Computed values

a-InGaZnO4 at a low density of 4.75 g/cm³, O atom (bonded to 2 In and 2 Zn at 1.99 to 2.40 Å), defect-free, quenched sample 5 by r²SCAN with semicore states (remark: such values missed their lab check; a learned potential made the glass) → ¹⁷O C_Q 2.81 MHz